Calculated properties

Within DFT-HSE06, BaYBS4 (space group C2/m) is found to have a mean distance from the Y site to its 3 nearest neighbours of 2.756 Å.